r²SCAN predicts that tetragonal Nb<sub>2</sub>Te [No. 129] has an elongation of the Wulff shape of 1, a flatness of the Wulff construction of 11.35, a dominant facet family's share of the equilibrium crystal shape (ECS) area of 85 % and a degree of sphericity of the equilibrium crystal habit of 0.42.
r2SCAN+U predicts that O3-sodium chromium oxide has an elongation of the Wulff shape of 1, a flatness of the Wulff construction of 1.02, a dominant facet family's share of the equilibrium crystal shape (ECS) area of 94 %, a weighted surface energy of the Wulff shape of 1.09 J/m^2, an E<sub>form</sub> (5 nm NP) of -2.172 eV atom⁻¹ and a degree of sphericity of the equilibrium crystal habit of 0.828.